Simulation summary

We ran ωB97X-D3(BJ) on the SiBr(OH)3 + H2O → Si(OH)4 + HBr TS (protolysis, gas phase) (singlet reaction channel) and found that its breaking silicon–bromine bond distance is 2.44 Å, its Mayer bond order of the breaking Si–Br bond is 0.81, its breaking hydrogen–oxygen bond distance is 0.97 Å, its Mayer bond order of the breaking H–O bond is 0.93, its bond-forming Si···O distance is 1.97 Å and its Mayer bond order of the developing silicon–oxygen bond is 0.57.

When a H-for-O substitution (H_O) in monoclinic zirconia (P2_1/c, monoclinic) (threefold-coordinated O site, -1 charge state, free-carrier scattering neglected, defect concentration 1×10²⁰ cm⁻³, directionally averaged) is calculated with HSE06 (partly with r2SCAN force constants) + T-matrix and Boltzmann transport (remark: the same calculation in r2SCAN missed its lab check on dopants that give free carriers; the change in the bonds probably reaches beyond the atoms calculated; the host's anharmonic force constants fit less well than usual), the lattice thermal conductivity κL at room temperature in the mass-only approximation for defect scattering is 10.6 W m-1 K-1.